DFT results

Task: estimate the TASK result for an interface-adjacent O interstitial in the Al<sub>2</sub>SiO<sub>5</sub>/GaN(0001) heterostructure (1.3 Å into the GaN from interface 2, the N face, (000-1), of GaN against Al2SiO5, bonded to 4 Ga at charge +2, bonded to 3 Ga at charge -2) (remark: one site in one model; a metastable level in HSE06; includes a wider rearrangement of the stack; the same calculation in HSE06 missed its lab check).
Answer: transition level above valence band of GaN (0/-1) 2.34 eV and transition level above valence band of GaN (-1/-2) 1.91 eV

Task: estimate the r2SCAN on HSE06 geometries result for the V<sub>Ge</sub>–H<sub>i</sub> center in diamond-cubic Ge (expt. lattice, Q = 0, spin state S = 1/2, point symmetry ≈ Cs) (remark: probably depends on the cell's size; sensitive to the k-mesh).
Answer: net spin on all the Ge atoms 0.97 electrons and net spin on all the H atoms 0.03 electrons

Q: What does ωB97X-D3(BJ) give for the gas-phase proton-transfer reaction SiHClI<sub>2</sub> + HI → SiHI<sub>3</sub> + HCl?
A: The reaction entropy at 298 K and 1 bar is -12.3 J/(mol K) and the zero-point contribution to the reaction enthalpy is 1.5 kJ/mol.

Task: estimate the ωB97M-V//ωB97X-D3(BJ) result for the oxidative addition of HF to Rh(C<sub>2</sub>H<sub>4</sub>)(acac) in the gas phase, giving RhH(C<sub>2</sub>H<sub>4</sub>)(acac)F (acac: acetylacetonate).
Answer: Eckart tunneling factor at the highest transition state (100 °C) 2, Eckart tunneling factor at the highest transition state (200 °C) 1.6, Eckart tunneling factor at the highest transition state (300 °C) 1.4 and Eckart tunneling factor at the highest transition state (400 °C) 1.3

Task: estimate the RPBE on r2SCAN geometries result for Os dissolved in TaC (tantalum carbide) in Fm-3m, cubic (chemical-potential range limited by precipitation of the pure elements or by vacancies forming spontaneously, without other compounds as competing phases) (remark: not checked against measurements).
Answer: equilibrium activation energy of diffusion as an interstitial, from its most stable site (Ta-rich) 8.17 eV and equilibrium activation energy of diffusion as an interstitial, from its most stable site (C-rich) 8.59 eV

Task: estimate the HISS result for interstitial O near the interface of amorphous Al2O3 on amorphous SiO2 (2.0 Å into the amorphous Al2O3 from interface 1, bonded to 3 Al at charge +2, bonded to 4 Al at charge -2, Fermi level at the VBM of amorphous Al2O3, against O2 molecules) (remark: one site in one model; includes a wider rearrangement of the stack; not converged with the cell's size; not checked against measurements).
Answer: formation energy (charge -1) 3.25 eV

Q: What does RPBE on r2SCAN geometries give for beryllium diffusion by exchange with a vacancy in MoP (molybdenum phosphide) in P-6m2, hexagonal (occupying the Mo lattice site, associated with a missing Mo atom) (remark: not checked against measurements; a structure wasn't relaxed in its final electronic state; an upper bound; activation energies built on it missed their lab check)?
A: The migration barrier (within the (001) plane) is 3.71 eV, the upper bound on the migration barrier (in all three dimensions) is 4.01 eV and the top of the highest hop in which the guest moves (above the lowest guest-vacancy pair) is 2.85 eV.

Task: estimate the r2SCAN on HSE06 geometries result for the Ga<sub>Si</sub>–O<sub>C</sub> center in 4H-SiC (4H polytype, charge 0, spin 1/2, on the hexagonal site of Si and the quasi-cubic site of C, about C1 symmetry, nucleus: Ga with 3 C at 1.96 Å and 1 O at 2.15 Å, part of the defect, 3.37 Å from the atom with the most spin).
Answer: quadrupole coupling eQVzz/h of ⁶⁹Ga 84.1 MHz and net spin on the atom (in its Voronoi cell) 0.034 electrons